First-principles data

| Compound | Space group | System | Theory | Superconducting temperature with 0.1 holes per atom [K] | Superconducting temperature by anisotropic theory with 0.1 holes per atom [K] | Electron-phonon coupling λ with 0.1 holes per atom | Logarithmic mean energy of the phonons that couple with 0.1 holes per atom [meV] |
|---|---|---|---|---|---|---|---|
| cubic Zn4SeS3 | P-43m | carriers: holes, per-atom: 0.1 | PBEsol | 0.0 | 0.0 | 0.20 | 14.0 |
| tetragonal Zn4RbAs3 | P4/mmm | carriers: holes, per-atom: 0.1 | PBEsol | 0.0 | 0.0 | 0.29 | 9.5 |
| rhombohedral Zn4KP3 | R-3m | carriers: holes, per-atom: 0.1 | PBEsol | 1.1 | 1.3 | 0.48 | 11.5 |